Within LAK with a full core hole on r2SCAN geometries, an O atom (neighbours Ga at 1.82 Å (which has 4 O), Zn at 1.99 Å (4 O), In at 2.09 Å (5 O)) in low-density amorphous InGaZnO₄ (5.53 g/cm³) (quenched, defect-free, sample ID 3, 1 eV broadening applied, energy calibrant: measured ZnO peak) (remark: not checked against measurements; a learned potential made the glass) is found to have an O K-edge XAS peak cross-section (1st of 2 peaks) of 1.12 Mb and an oxygen K-edge photoabsorption cross section at peak 2 of 2 of 0.42 Mb.